Simulation summary

K7SrBi2B15O30 (space group R32)
functional: r2SCAN
quadrupole coupling size (Bi): 29.3 MHz
highest NQR line (Bi): 4.89 MHz

VNiIr6 (space group Fmmm)
functional: r2SCAN
quadrupole coupling size (Ni): 9.66 MHz
highest NQR line (Ni): 5.14 MHz

CsKUCl6 (space group P-31c)
functional: r2SCAN+U
quadrupole coupling size (K): 1.18 MHz
highest NQR line (K): 0.588 MHz
field gradient Vzz (Cl): 4.07 ×10²¹ V/m²
field gradient's asymmetry (Cl): 0.23
quadrupole coupling size (Cl): 8.04 MHz
highest NQR line (Cl): 4.06 MHz

Sc2MgNbC (space group P4/mmm)
functional: r2SCAN
quadrupole coupling size (Mg): 0.433 MHz
highest NQR line (Mg): 0.130 MHz
field gradient Vzz (Nb): -28.7 ×10²¹ V/m²
field gradient's asymmetry (Nb): 0.00
quadrupole coupling size (Nb): 222 MHz
highest NQR line (Nb): 37.0 MHz

NaTl2GaI4 (space group P2/m)
functional: r2SCAN+rVV10
quadrupole coupling size (Ga): 1.14 MHz
highest NQR line (Ga): 0.573 MHz

Hf6PdCu (space group I4/mmm)
functional: r2SCAN
quadrupole coupling size (Cu): 17.2 MHz
highest NQR line (Cu): 8.62 MHz

Ni2MnIrO8 (space group Cmmm)
functional: r2SCAN+U
quadrupole coupling size (Mn): 56.3 MHz
highest NQR line (Mn): 15.2 MHz

HfPt2Cu (space group P4/mmm)
functional: r2SCAN
quadrupole coupling size (Cu): 28.6 MHz
highest NQR line (Cu): 14.3 MHz

La4Co (space group I41/amd)
functional: r2SCAN
quadrupole coupling size (Co): 117 MHz
highest NQR line (Co): 25.2 MHz

CeMnBr6 (space group P-31m)
functional: r2SCAN+U+rVV10
quadrupole coupling size (Br): 98.1 MHz
highest NQR line (Br): 53.4 MHz

BaCuZn2F8 (space group P-1)
functional: r2SCAN+U
quadrupole coupling size (Cu): 120 MHz
highest NQR line (Cu): 69.0 MHz
field gradient Vzz (Zn): 6.81 ×10²¹ V/m²
field gradient's asymmetry (Zn): 0.31
quadrupole coupling size (Zn): 20.1 MHz
highest NQR line (Zn): 5.91 MHz

BaLaAu2Sn2 (space group P-3m1)
functional: r2SCAN
quadrupole coupling size (La): 26.2 MHz
highest NQR line (La): 5.62 MHz